Calculated properties

| Crystal | Space group | Case | Functional | Result |
|---|---|---|---|---|
| Cd4Zn2Se2Te3S | P1 | +2% biaxial strain in the (100) plane, other dimensions held | HSE06 | theoretical smallest direct gap 1.530 eV; energy relative to the unstrained cell 7.954 meV/atom; mean in-plane stress, positive in tension 2.084 GPa |
| La4Ge2Br3Cl | #8 | - | HSE06+D3(BJ) | theoretical smallest direct gap 0.725 eV; hole mass (harmonic mean over directions) 0.745 m_e |